Calculated properties

Im-3m Ta(110) on R-3c Ga2O3(01-12), fit 2 / r2SCAN+rVV10 with HSE06 band edges (remark: this method failed a lab check: a barrier's change between two metals on one substrate) / electron barrier height: 0.282 eV / hole barrier height: 4.35 eV
C15 YNi2 (111) on tetragonal germanium dioxide (101) / r2SCAN+rVV10 with HSE06 band edges (remark: this method failed a lab check: a barrier's change between two metals on one substrate) / electron barrier height: -0.123 eV / hole barrier height: 3.87 eV
hexagonal tantalum disilicide (0001) on orthorhombic Ag2BaSnSe4 (010) / r2SCAN+rVV10 with HSE06 band edges (remark: this method failed a lab check: a barrier's change between two metals on one substrate) / electron barrier height: 0.640 eV / hole barrier height: 0.232 eV
Fm-3m Al(100) on Pnma Sb2S3(100) / r2SCAN+rVV10 with HSE06 band edges (remark: this method failed a lab check: a barrier's change between two metals on one substrate) / electron barrier height: 0.448 eV / hole barrier height: 1.34 eV
P63/mmc Hf(10-11) on F-43m BeTe(110) / r2SCAN+rVV10 with HSE06 band edges (remark: this method failed a lab check: a barrier's change between two metals on one substrate) / electron barrier height: 0.978 eV / hole barrier height: 1.41 eV
P42/mnm IrO2(101) on P-4m2 AlInAs2(100) [zincblende (110)] / r2SCAN+rVV10 with HSE06 band edges (remark: this method failed a lab check: a barrier's change between two metals on one substrate) / electron barrier height: 0.881 eV / hole barrier height: 0.517 eV
I4/m Hf5Te4(100) on Pca21 ZrO2(110), fit 2 / r2SCAN+rVV10 with HSE06 band edges (remark: this method failed a lab check: a barrier's change between two metals on one substrate) / electron barrier height: 1.29 eV / hole barrier height: 4.21 eV
Mo3Si on Ga2AsP(110) / r2SCAN with HSE06 band edges (remark: this method failed a lab check: a barrier's change between two contacts on one III–V crystal; this method failed a lab check: a barrier's change between two nitrides or other such compounds on Si or Ge) / electron barrier height: 0.840 eV / hole barrier height: 0.967 eV
Pm-3n Nb3Sn(100) on P63mc BeO(10-10) / r2SCAN+rVV10 with HSE06 band edges (remark: this method failed a lab check: a barrier's change between two metals on one substrate) / electron barrier height: 4.31 eV / hole barrier height: 5.28 eV
fcc platinum (100) on Ruddlesden-Popper Ca3Ti2O7 (100) / r2SCAN+rVV10 with HSE06 band edges (remark: this method failed a lab check: a barrier's change between two metals on one substrate) / electron barrier height: 0.830 eV / hole barrier height: 3.20 eV
silver (111) on a hafnium silicate (100) substrate / r2SCAN+rVV10 with HSE06 band edges / electron barrier height: 2.48 eV
fcc aluminum (100) on spinel magnesium indium sulfide (100) / r2SCAN+rVV10 with HSE06 band edges (remark: this method failed a lab check: a barrier's change between two metals on one substrate) / electron barrier height: 0.172 eV / hole barrier height: 2.55 eV
fcc gold (100) on cubic MgSe2 (100) / r2SCAN+rVV10 with HSE06 band edges (remark: this method failed a lab check: a barrier's change between two metals on one substrate) / electron barrier height: 1.38 eV / hole barrier height: 1.29 eV
fcc aluminum (100) on orthorhombic lanthanum yttrium oxide (100) / r2SCAN+rVV10 with HSE06 band edges (remark: this method failed a lab check: a barrier's change between two metals on one substrate) / electron barrier height: 1.74 eV / hole barrier height: 4.62 eV
cubic yttrium phosphide (100) on cubic beryllium selenide (100), fit 2 / r2SCAN+rVV10 with HSE06 band edges (remark: this method failed a lab check: a barrier's change between two metals on one substrate) / electron barrier height: 2.61 eV / hole barrier height: 0.728 eV
Pnma NiSi(111) on Fm-3m HfO2(111) / r2SCAN+rVV10 with HSE06 band edges (remark: this method failed a lab check: a barrier's change between two metals on one substrate) / electron barrier height: 1.59 eV / hole barrier height: 3.85 eV
rhodium (100)/1L-WSe2 / r2SCAN+rVV10 with HSE06 band edges (remark: this method failed a lab check: a barrier's change between two contacts, against spectra) / electron barrier height: 0.951 eV / hole barrier height: 0.798 eV
titanium (11-20)/1L-PtSe2 / r2SCAN+rVV10 with HSE06 band edges (remark: the sheet didn't stay whole; this method failed a lab check: a barrier's change between two contacts, against spectra) / electron barrier height: 1.96 eV / hole barrier height: -0.216 eV
tetragonal hafnium dihydride (101) on cubic germanium telluride (100) / r2SCAN+rVV10 with HSE06 band edges (remark: this method failed a lab check: a barrier's change between two metals on one substrate) / electron barrier height: 0.263 eV / hole barrier height: 0.0181 eV
C2/m NbSb2(001) on Fm-3m LuN(100) / r2SCAN+rVV10 with HSE06 band edges (remark: this method failed a lab check: a barrier's change between two metals on one substrate) / electron barrier height: -0.0182 eV / hole barrier height: 1.08 eV
monolayer ZrSe2 on Ti(10-10) / r2SCAN+rVV10 with HSE06 band edges (remark: the sheet didn't stay whole; this method failed a lab check: a barrier's change between two contacts, against spectra) / electron barrier height: 0.561 eV / hole barrier height: 0.482 eV
hexagonal tantalum diboride (0001) on hexagonal cadmium sulfide (10-10) / r2SCAN+rVV10 with HSE06 band edges (remark: this method failed a lab check: a barrier's change between two metals on one substrate) / electron barrier height: 0.474 eV / hole barrier height: 1.72 eV
orthorhombic yttrium monosilicide (111) on cubic strontium zirconate (110), fit 3 / r2SCAN+rVV10 with HSE06 band edges (remark: this method failed a lab check: a barrier's change between two metals on one substrate) / electron barrier height: 0.501 eV / hole barrier height: 4.35 eV
zinc (10-10)/1L-ZrSe2 / r2SCAN+rVV10 with HSE06 band edges (remark: this method failed a lab check: a barrier's change between two contacts, against spectra) / electron barrier height: 0.264 eV / hole barrier height: 0.778 eV
fcc copper (100) on α-BaCu2S2 (100) / r2SCAN+rVV10 with HSE06 band edges (remark: this method failed a lab check: a barrier's change between two metals on one substrate) / electron barrier height: 1.06 eV / hole barrier height: 0.976 eV
bismuth (01-12)/1L-antimonene / r2SCAN+rVV10 with HSE06 band edges (remark: this method failed a lab check: a barrier's change between two contacts, against spectra) / electron barrier height: 0.722 eV / hole barrier height: 0.747 eV
P3121 IrGe4(10-11) on P-4m2 AlInAs2(100) [zincblende (110)] / r2SCAN+rVV10 with HSE06 band edges (remark: this method failed a lab check: a barrier's change between two metals on one substrate) / electron barrier height: 0.607 eV / hole barrier height: 0.791 eV
cubic cobalt disilicide (110) on rhombohedral Ba3W2O9 (01-12) / r2SCAN+rVV10 with HSE06 band edges (remark: this method failed a lab check: a barrier's change between two metals on one substrate) / electron barrier height: 0.785 eV / hole barrier height: 4.14 eV
P4/mmm SrNb4O6(001) on Fd-3m C(110), fit 3 / r2SCAN+rVV10 with HSE06 band edges (remark: this method failed a lab check: a barrier's change between two metals on one substrate) / electron barrier height: 3.98 eV / hole barrier height: 1.33 eV
titanium nitride (110)/1L-PtSe2 / r2SCAN+rVV10 with HSE06 band edges (remark: the sheet didn't stay whole; this method failed a lab check: a barrier's change between two contacts, against spectra) / electron barrier height: 0.801 eV / hole barrier height: 0.940 eV
hexagonal aluminum diboride (0001) on pyrochlore lanthanum zirconate (110) / r2SCAN+rVV10 with HSE06 band edges (remark: this method failed a lab check: a barrier's change between two metals on one substrate) / electron barrier height: 1.32 eV / hole barrier height: 4.23 eV
tetragonal MnGa (101) on orthorhombic calcium bromide (110) / r2SCAN+rVV10 with HSE06 band edges (remark: this method failed a lab check: a barrier's change between two metals on one substrate) / electron barrier height: 2.61 eV / hole barrier height: 3.28 eV